Crystal	System	Functional	Remark	Stable charge with the Fermi level at the VBM of amorphous La2O3 [e]	Stable charge with the Fermi level at the CBM of amorphous La2O3 [e]
extra H atom at an interstitial site near the amorphous La2O3/amorphous SiO2 interface	at a depth of 3.0 Å in amorphous La2O3 from interface 2, bonded to 1 La + 1 O for q = +1 and to 3 La for q = -1	r²SCAN	one site in one model; shallow levels aren't counted; its depth differs with its charge	1	-1
oxygen vacancy near the a-La2O3/a-HfO2 interface	site in the amorphous La2O3 film, 0.4 Å off interface 2, bonds to 1 hafnium and 3 lanthanum	HISS	one site in one model; shallow levels aren't counted; the defect moves or rebonds away from this site; a lower structure may be missing	2	0.00